First-principles data

* CaFe<sub>2</sub>Al<sub>3</sub> [P4/mmm, No. 123], +1.12% shear deformation between [110] and [001]: r2SCAN DOS within ~0.2 eV of E<sub>F</sub> 0.507 states/eV per atom, spin polarization ratio near the Fermi energy -31.59 %, maximum spin magnetic moment on a single atom 2.416 μ_B, strain energy per atom 0.313 meV/atom, τ<sub>shear</sub> 0.610 GPa
* TaZrCrRu [P4mm, No. 99]: rev-vdW-DF2 DOS within ~0.2 eV of E<sub>F</sub> 0.715 states/eV per atom, Fermi velocity averaged over the Fermi surface 3.879 10⁵ m/s, spin polarization ratio near the Fermi energy -15.95 %, maximum spin magnetic moment on a single atom 0.660 μ_B